Ti3C2N (space group Immm)
functional: hybrid DFT (HSE06)
theoretical bandgap energy: 0.00 eV

ScZr₂Rh₄Zn (space group R3̄m)
functional: DFT (r2SCAN)
E_form: -0.90 eV atom⁻¹

GdHg, (110) film, about 13 Å thick, with Lu for the outermost Gd
functional: DFT (PBEsol)
theoretical bandgap energy: 0.00 eV

VPd₂Cu(110) surface (space group P4/mmm), 3.8 Å thick film
functional: DFT (r2SCAN)
work function φ: 4.68 eV

Ti7CuAl6 (space group P2/m), Zr substituting for Ti (site 2 of 4), 1 in 14
functional: DFT (LDA)
remark: doubtful: it includes the strain energy of another functional's geometry
substitutional energy: 0.13 eV

Y₂CuSe(100) surface (space group Cmcm), 3.9 Å thick film
functional: DFT (LDA)
remark: doubtful: it includes the strain energy of another functional's geometry
E_surf: 1.39 J/m^2

Zr₃Pd₂Zn (space group P4mm), In atom occupying a Pd lattice site (In_Pd) (13-fold site), 1/8 substitution
functional: TM
remark: doubtful: it includes the strain energy of another functional's geometry
substitutional energy: 1.25 eV

In₄GaAs₅ (space group Cm), neutral In-on-As antisite (In_As) (site 3 of 5), 30-atom supercell, referenced to the pure elements
functional: hybrid DFT (HSE06)
remark: doubtful: it includes the strain energy of another functional's geometry
formation enthalpy: 2.91 eV

Ni6Co5Pt (space group Pm)
functional: DFT (r2SCAN)
magnetization M: 1.17 μB/atom

Rh₃Cu(100) surface (space group I4/mmm), 9.3 Å thick film
functional: hybrid DFT (HSE06)
theoretical bandgap energy: 0.00 eV

TaGaOCl₄ (space group C2), two-dimensional crystal, thickness of 3 layers
functional: DFT (r2SCAN)
theoretical E_g (direct): 2.505 eV

Sr3Co2O4Cl2 (space group I4/mmm)
functional: MACE-MPA-0 (machine-learned potential)
remark: without LO-TO splitting
highest optical phonon frequency at Γ: 428 cm-1

Ti3Ta2NbRu6 (space group I4mm), neutral Ru-on-Ti antisite (site 3 of 3), 24-atom cell, from the pure elements
functional: optPBE-vdW
remark: doubtful: it includes the strain energy of another functional's geometry
formation enthalpy: 1.49 eV

LiNbO3-type MgTiO3 (space group R3c)
functional: optPBE-vdW
onset of the high-absorption region (α ≥ 10/μm): 3.541 eV
589 nm reflectivity: 18.06 %
refractive index at 589 nm: 2.478
extinction coefficient at 589 nm: 0.000
refractive index at 193 nm: 2.288
extinction coefficient at 193 nm: 1.308
expt.: MgTiO3 (geikielite (hexagonal), R-3): refractive index 2.19 (mean index)

HfPt6Ga (space group P4/mmm), neutral N interstitial, 32-atom cell
functional: DFT (r2SCAN)
displacement d_max of the most displaced host atom: 0.612 Å

TbRh₂Ge₂(100) surface (space group I4/mmm), 6.1 Å thick film
functional: hybrid DFT (HSE06)
density of states N(E) averaged over approximately E_F ± 0.2 eV: 0.378 states/eV per atom
spin polarisation in the vicinity of the Fermi level: 17.18 %
largest local spin magnetic moment μ_spin: 6.141 μ_B

CdHg₂ZnTe₄ (space group P4̄2m), neutral Hg-on-Cd antisite (Hg_Cd), supercell size: 32 atoms
functional: hybrid DFT (HSE06)
theoretical widest DOS gap near the Fermi level E_F: 0.776 eV
theoretical E_LUMO − E_HOMO: 0.776 eV

Y₂AgSe(001) surface (space group Cmcm), 8.3 Å thick film
functional: PET-OMat-S (machine-learned potential)
E_surf: 0.90 J/m^2

Ga₇As₅Sb₂ (space group Cm), S atom occupying a Sb lattice site (S_Sb) (site 1 of 2), 1/6 substitution
functional: PET-OMat-S+D3(BJ) (machine-learned potential)
substitutional energy: -0.98 eV

Ba₂AuO₂Br (space group R3̄m), S atom occupying a Br lattice site (S_Br), 1/4 substitution
functional: r²SCAN+D3(BJ)-ATM
net spin magnetisation per cell: 0.997 μ_B
largest local spin magnetic moment μ_spin: 0.190 μ_B

AuCu4Sn3 (space group Pmm2)
functional: vdW-DF-cx
density of states N(E) averaged over approximately E_F ± 0.4 eV: 0.399 states/eV per atom

ZrTi3Si2 (space group Fmm2)
functional: TM
density of states N(E) averaged over approximately E_F ± 0.4 eV: 0.644 states/eV per atom

MgY₈S₄(101) surface (space group I4/m), 11.0 Å thick film
functional: DFT (r2SCAN)
density of states N(E) averaged over approximately E_F ± 0.2 eV: 0.787 states/eV per atom

MgSeO₄(100) surface (space group I4̄), 10.8 Å thick film
functional: N12-SX
valence band maximum below the vacuum level: 9.84 eV